Simulation summary

Ni₆O₇ (P1̄, No. 2) | r2SCAN+U | elastic constant (C44): 88.7 GPa | elastic constant (C55): 93.2 GPa | elastic constant (C66): 95.0 GPa | elastic constant (C14): 2.1 GPa | elastic constant (C15): -20.1 GPa | elastic constant (C16): 6.2 GPa
C₄H₁₀N₁₂O₈ (C2/c, No. 15) | r2SCAN+rVV10 | mean Bader charge (C): 1.01 e | mean Bader charge (H): 0.42 e | mean Bader charge (O): -0.74 e | mean Bader charge (N): -0.20 e
AgPt₂Ba₂ (Immm, No. 71) | DFT-r2SCAN | resistivity times mean free path along worst axis: 57.5 ×10⁻¹⁶ Ω m²
Ag₂Pt₇Y₃ (R3̄m, No. 166) | DFT-r2SCAN | resistivity times mean free path along worst axis: 20.7 ×10⁻¹⁶ Ω m²
C₇H₇IO (Pca2₁, No. 29) | r2SCAN+rVV10 | calculated band gap: 3.6 eV
AlGaAu₂La (I4̄m2, No. 119) | DFT-r2SCAN | electrons per atom (filled shells, Ga 4s): 1.2 | band centre from the Fermi level (filled shells, Ga 4s): -6.62 eV | electrons per atom (filled shells, Ga 4p): 2.4 | band centre from the Fermi level (filled shells, Ga 4p): -3.28 eV | electrons per atom (filled shells, Al 3p): 2.2 | band centre from the Fermi level (filled shells, Al 3p): -3.32 eV
HgCaLi (Cmcm, No. 63) | DFT-r2SCAN | states at Fermi level with spin-orbit coupling: 0.52 per eV per atom
AmFe₂SrO₆ (Pmn2₁, No. 31) | r2SCAN+U | calculated band gap: 0.6 eV
In₈Sb (I4/mmm, No. 139) | DFT-r2SCAN | mean Bader charge (In): 0.06 e | mean Bader charge (Sb): -0.49 e
CoBaTe₂O₈ (C2/m, No. 12) | r2SCAN+U | net moment: 0.0 μB per atom
ZnCuCoZr₂ (P2₁/m, No. 11) | DFT-r2SCAN | field gradient Vzz (Co): 7.76 ×10²¹ V/m² | field gradient's asymmetry (Co): 0.40 | quadrupole coupling size (Co): 78.8 MHz | highest NQR line (Co): 16.6 MHz | field gradient Vzz (Cu): 2.08 ×10²¹ V/m² | field gradient's asymmetry (Cu): 0.64
Ca4Sb2S (I4/mmm) | r2SCAN+rVV10 | electron mass (in the ab plane): 0.27 m_e | electron mass (along c): 1.1 m_e
Zn₂La₂N₃ (C2/m, No. 12) | DFT-r2SCAN | quadrupole coupling size (Zn): 13.6 MHz | highest NQR line (Zn): 4.08 MHz
BaTe₂ (barium ditelluride) (C2/m, No. 12) | r2SCAN+rVV10 | bulk over shear modulus: 1.62 | longitudinal sound speed: 2.86 km/s | transverse sound speed: 1.67 km/s | mean sound speed: 1.85 km/s | Debye temperature: 163 K | minimum lattice thermal conductivity: 0.30 W/(m K)
La6GeP2Te3 (C2/m) | r2SCAN+rVV10 | wavelength (dip in reflectance): 670 nm | reflectance (dip in reflectance): 23 %
Ga₇Ca₂Ge (P4̄m2, No. 115) | DFT-r2SCAN | unscreened plasma energy of free electrons: 5.59 eV | least unscreened plasma energy over polarisations: 2.13 eV | lowest plasmon: 13.50 eV | sunlight absorbed by an opaque piece: 36 % | daylight through a 10 nm film: 15 % | width of hyperbolic range: 0.10 eV